At the r2SCAN level, Cu2ScAlO4 (C2/m) shows an electron effective mass m* of 0.67 m_e. At the rev-vdW-DF2 level, SnGeO2 (#129) (biaxially strained by +0.8% in the (001) plane) shows an electron effective mass m* of 0.29 m_e. At the PBEsol+D3 level, Al4Se3S (#156) (constrained to the Ga4Se3S lattice) shows an electron effective mass m* of 0.52 m_e. According to r2SCAN, CaMgS2 (#123) has an electron effective mass m* of 0.35 m_e. At the PBEsol level, Lu2F3Cl3 (#187) shows an electron effective mass m* of 0.99 m_e. At the PBEsol level, Sc5GaN6 (#187) shows an electron effective mass m* of 0.51 m_e. At the PBE+D3(BJ) level, HfSn3S8 (#12) ((100)-plane biaxial strain: +1.5%, cell clamped out of plane) shows an electron effective mass m* of 0.48 m_e. According to r²SCAN+D3(BJ)-ATM, ZrSiC2 (#156) ((0001)-plane biaxial strain: +1.6%, cell clamped out of plane) has an electron effective mass m* of 0.78 m_e. At the BLYP level, KSbS2 (#15) (+1.12% shear, axes [001] and [010]) shows an electron effective mass m* of 0.50 m_e. According to r2SCAN, CaHf2O5 (Cmcm) (+1.5% biaxial strain in the (001) plane, other dimensions held) has an electron effective mass m* of 0.78 m_e. According to LDA, GaAlAs2 (Cm) (-1.6% uniaxial strain along [100]) has an electron effective mass m* of 0.06 m_e. At the PBEsol level, Sc2In3Ga3O12 (#146) (constrained to the Sc2Al3In3O12 lattice) shows an electron effective mass m* of 0.30 m_e. At the revPBE level, BaSrTi2O6 (#123) shows an electron effective mass m* of 0.61 m_e. According to PBEsol, ZnCdGa4O8 (#216) has an electron effective mass m* of 0.21 m_e. According to PBE, NbVO5 (#9) (+4.5% strain along [001], no Poisson relaxation) (remark: doubtful) has an electron effective mass m* of 1.62 m_e. According to PBEsol, Pb2ZrGeN4 (#8) has an electron effective mass m* of 0.50 m_e.